Computed values

free-standing (100) slab of polar orthorhombic (Pca21) HfO2 with 6 cation layers, polar axis c, 1×2 cell, bare, doped with 1 N for O and 1 F for O per 51 Å² cell, dopants in the second cation layer
functional: one-shot HSE06 on r²SCAN+rVV10 orbitals and geometries
remark: not checked against measurements; the doped film is only metastable; the k-mesh can miss a band edge
ionisation potential of the dopant-side surface: 7.94 eV
IE (face away from the dopants): 8.36 eV
χ (dopant-side surface): 2.86 eV
electron affinity (E_vac − E_C), far face: 3.28 eV
theoretical energy band gap (counting any surface states): 5.08 eV

beta-Si3N4 [P63/m], B–Mg complex (B(Si)–Mg(Si)), charge -2, spin 1/2, about Cs symmetry, nucleus: B with 4 N at 1.56 to 1.63 Å, part of the defect, 1.56 Å from the atom with the most spin
functional: r²SCAN on HSE06 geometries
remark: in a test radical the isotropic part was over 25% off the all-electron value
isotropic component of the boron-11 hyperfine interaction: -24.5 MHz
¹¹B anisotropic hyperfine constant b (A∥ = a + 2b): 2.31 MHz

BPSG with an atomic ratio B:P:Si = 3:2:14 (modeled as Si28B6P4O75), reaction Si-O + H2S → Si-SH + H-O of one molecule with one Si-O bond, for one representative 1.62 Å Si–O bond, attacked Si coordinated by 4 O, leaving O by 2 Si, Si–O–Si angle 143°
functional: rev-vdW-DF2 on r²SCAN+rVV10 geometries
remark: barely checked against measurements; the glass is a bond-switching model; probably about 0.2 eV too low, to judge by coupled cluster on molecules
transition-state energy relative to the gas-phase molecule and pristine glass: 2.13 eV
activation energy E_a from the lowest-energy pre-reaction state at the bond: 1.65 eV

interstitial O at the asymmetric 35.4° grain boundary (1 -4 1)/(-11 -4 5) (Σ27) in fcc Ir, site ranked 64 of 123 from the most stable by a learned potential, 1.06 solute atoms per nm²
functional: RPBE
remark: not checked against measurements
segregation energy, E_seg = E(segregated) − E(most stable site in bulk Ir): -0.36 eV

V_O near the a-Al2O3/β-Ga2O3(-201) interface, 0.8 Å into the β-Ga2O3 from interface 2, total charge +1, reaction: H in the O vacancy → the vacancy + H on a nearby anion
functional: HSE
remark: one path at one site in one model; not checked against measurements
energy barrier from the initial state to the transition state: 1.88 eV
reverse activation energy: 1.36 eV
ΔE_rxn: 0.52 eV

InGaZnO4 [P2/m], Ga on Zn's site next to Li on Zn's site, Ga and Zn ordered in rows, charge +1, spin 1/2, about C1 symmetry, nucleus: Ga with 5 O at 1.87 to 2.12 Å, 1.92 Å from the atom with the most spin
functional: PBEsol on HSE06 geometries
remark: the sign means little, as η is near 1
nuclear quadrupole coupling constant (NQCC) of gallium-69: 6.64 MHz

hydroxylated α-cristobalite SiO2(101) (single silanols, 4.9 OH/nm²), O atom (in ClHOSb; bonded to H and Sb; accepting an H bond from O, donating an H bond to O) of the adsorbed product of the step O-SbCl2* + H2O → O-SbCl(OH)* + HCl (earlier: SbCl3 binds at O-H and loses Cl as HCl), adsorbate coverage of 0.61 per nm²
functional: r²SCAN+rVV10
remark: the product may have lower forms
O–H bond length: 0.97 Å
O–Sb bond length: 1.97 Å
length of the hydrogen bond accepted from oxygen, measured between H and the acceptor: 1.74 Å
H···O distance of the donated hydrogen bond: 2.25 Å
height along the surface normal, measured from the adsorbate-free slab's topmost heavy atom: 1.4 Å

α-Al2O3 [R-3c], Ga on Al's site next to Y on Al's site, charge +1, spin 1/2, about C1 symmetry, nucleus: O with 3 Al at 1.87 to 2.00 Å, with the most spin
functional: HSE
¹⁷O A-tensor eigenvalue of smallest magnitude: 63.6 MHz
¹⁷O principal hyperfine coupling constant (middle by magnitude): 63.8 MHz
¹⁷O principal hyperfine coupling constant (largest in magnitude): -264 MHz
core correction A_1c to the ¹⁷O Fermi-contact hyperfine coupling: 92.2 MHz

CF4 on hydroxylated wurtzite ZnO(0001) (5.6 bridging OH/nm²), adsorbed without dissociation, 0.92/nm²
functional: r²SCAN+rVV10
remark: not checked against measurements; the slab has an unscreened polarization field
E_ad (negative values indicate attraction to the surface): -0.32 eV

2×1-reconstructed (100) face of silicon with one hydrogen atom chemisorbed on every dimer atom, band of the antisymmetric C-H stretch of CH2 bonded to C and N (3 modes per cell) at the reacting site after the step Si-H* + Hf(NEt2)4 → Si-Hf(NEt2)3* + HNEt2, in-plane cell area of 1.2 nm²
functional: r²SCAN+rVV10
remark: the product may have lower forms
harmonic vibrational frequency of the band's lowest mode: 2953 cm^-1
upper end of the band's harmonic frequency range: 2964 cm^-1

diamond-cubic Ge [Fd-3m], C–S complex (C(Ge)–S(Ge)), at the measured lattice, charge +1, spin 1/2, about C3v symmetry, nucleus: Ge with 4 Ge at 2.44 to 2.45 Å, 6.37 Å from the atom with the most spin, mean of 3 alike
functional: DD-PBE0 on HSE06 geometries
remark: the isotropic part lacks core polarization
⁷³Ge isotropic HF parameter a: -1.30 MHz
anisotropic ⁷³Ge hyperfine coupling constant b (A∥ = a + 2b): -0.52 MHz

SiC [P63mc], Na_i at the C core of the vacancy-type Frank partial, 4H polytype, b = 1/4[0001], line direction ⟨11-20⟩, fault plane (0001), lowest-energy core found, one defect every 12.3 Å along the line
functional: HSE06 on r²SCAN geometries
remark: the same calculation in r2SCAN missed its lab check in Si; the clean core has a lower form, which was corrected for; the core shifts or is rebuilt, so it depends on the defects' spacing
binding energy to the dislocation (positive = attractive) for a mid-gap Fermi level, charge state 0 at the core and +1 in the bulk: 3.90 eV
binding energy to the dislocation in charge state +1 (positive = attractive): 3.82 eV

HfN [Fm-3m], Cr incorporated on the Hf sublattice
functional: PBEsol on r²SCAN geometries
remark: not checked against measurements
dissolution energy of Cr with elemental bulk Cr and Hf as reference states: 3.33 eV

O vacancy with added H near the interface of HfO2/SiO2 on Si(001) (model 2), a-SiO2 region, 0.8 Å from interface 1 (top face of Si(001) facing SiO2)
functional: HISS
remark: one site in one model; not checked against measurements
passivation reaction energy referenced to molecular H2 (E_F at Si mid-gap, negative = exothermic): 1.07 eV

reaction Ru(PhEt)(chd)* → Ru(cyclo[CH2CHCHCHCHCH])(PhEt)* + H* on Ru(10-15) precovered with 5.9 O per nm², 1.69 nm² cell, PhEt: ethylbenzene, chd: 1,3-cyclohexadiene
functional: harmonic transition-state theory on RPBE//rev-vdW-DF2
remark: the layer rearranges into a higher form than its reference, and a lower one may exist; the search may have missed a lower arrangement of the layer; may be too fast, as any rise to the separated fragments isn't counted
log10 of the reactive sticking coefficient at 300 °C, neglecting site blocking by the layer: -8.5

monoclinic Ga2O3, Ge–H complex (Ge(Ga)–H(i)), charge 0, on the Ga site with 4 O at 1.84 to 1.87 Å, atom: Ge with 1 H at 1.57 Å and 4 O at 1.82 to 1.87 Å, part of the defect
functional: HSE06 ΔSCF on r²SCAN geometries
remark: such values missed their lab check
Ge 2p core-level shift with respect to Ge_Ga in the +1 charge state: -1.23 eV

N2H4 on the (111) face of fluorinated bixbyite Y2O3 with 3.1 bridging F/nm², adsorbed without dissociation, 0.52/nm²
functional: ωB97M-V//r²SCAN+rVV10
remark: not checked against measurements
E_ad (negative values indicate attraction to the surface): -1.44 eV

H loss from SiH2I* to give SiHI* and H* on the Si-terminated (210) facet of HfSi (axis convention b < c < a)
functional: rev-vdW-DF2
remark: not checked against measurements
surface reaction energy ΔE, each adsorbate in its own cell: 0.04 eV

amorphous 5:1:3 indium-gallium-zinc oxide, O atom (bonded to 1 Ga and 3 Zn at 1.87 to 2.08 Å), non-defective cell, melt-quench realization 5
functional: LAK on r²SCAN geometries
remark: such values missed their lab check; a learned potential made the glass
nuclear quadrupole coupling constant C_Q of ¹⁷O: 2.73 MHz

the reaction SiH3CH3* → CH3* + SiH3* on Si-terminated tetragonal WSi2(112) precovered with 18.5 W per nm², 1.24 nm² cell
functional: harmonic transition-state theory on r²SCAN+rVV10//rev-vdW-DF2
remark: the same calculation in rev-vdW-DF2 missed its lab check on clean surfaces' barriers; the layer is metastable; only an estimate, as no saddle converged; further bonds break past the saddle
reactive sticking coefficient at 300 °C (log10): 0.0

Rh(111) (clean surface), ordered monolayer of the thiol C12H23F3S (R-SH → RS* + ½ H2, R = 12,12,12-trifluorododecyl), 3.22 molecules/nm², 1 per cell
functional: rev-vdW-DF2
remark: this kind of calculation missed its lab check
monolayer thickness (top atom of the uncoated surface to top atom of the molecules, excluding H): 11.7 Å

amorphous In-Zn-O with In:Zn = 1:5, O atom (neighbours Zn at 1.89 Å (which has 4 O), Zn at 1.94 Å (4 O), Zn at 1.96 Å (3 O), Zn at 2.04 Å (5 O); 2.79 Å from the defect) at interstitial H (charge -1; as H on metal; nearest metals Zn at 1.7 Å, Zn at 1.7 Å, Zn at 2.9 Å, Zn at 3.1 Å and Zn at 3.2 Å)
functional: r²SCAN
remark: not checked against measurements; a learned potential made the glass; usually not the lowest form at this charge; without the cell's charged background, about 0.2 eV higher per unit of positive charge; with the core hole its sign may differ
initial-state O 1s core-level shift (CLS) from the mean O binding energy in the defect-free film: -0.42 eV
O 1s binding energy shift in the initial-state approximation, relative to the same atom without the defect: -0.72 eV

GaAs (F-43m) with Pb on 3.12% of the Ga sites (6.9×10²⁰ cm⁻³), periodic array of neutral dopants, at the undoped r2SCAN lattice, no spin-orbit coupling
functional: LAK on r²SCAN geometries
remark: not checked against measurements; its carriers are neither clearly free nor bound
conduction valley offset ΔE_L from the band edge (undoped host): 0.269 eV

wurtzite AlN [P63mc], C–Zr complex (C(N)–Zr(Al)), charge -1, spin 1/2, about Cs symmetry, nucleus: Al with 1 C at 1.91 Å and 3 N at 1.91 to 1.93 Å, 3.29 Å from the atom with the most spin
functional: PBEsol on HSE06 geometries
²⁷Al C_Q: -8.56 MHz
net spin within the atom's Voronoi cell: 0.010 electrons